First-principles data

compound  system  functional  remark  result
α-cristobalite SiO$_2$(101) surface with 4.9 single silanol groups per nm²  band of the Si-O stretch of OH bonded to Si (mixed with the motion of the slab's own bonds; the higher in wavenumber of 2 such; one mode per cell) at the reacting site after the step O-SiH2I* + H2O → O-SiH2(OH)* + HI (earlier: SiH2I2 binds at O-H and loses I as HI), 1.6 nm² cell  r²SCAN+rVV10  the product may have lower forms  average length of the stretching bonds 1.622 Å; longitudinal interatomic force constant (Cartesian IFC) of the bond 27.4 eV/Å²; weight of the assigned motion in the band 62 %
Si(110) covered with hydrogen except at the reacting site  band of the Si-H stretch of SiH bonded to three Si (2 modes per cell) at the reacting site after the step Cl* + H* → HCl(g) (at two bonded surface atoms (Ge-Cl and Ge-H)), 1.3 nm² cell  rev-vdW-DF2  the product may have lower forms  average length of the stretching bonds 1.509 Å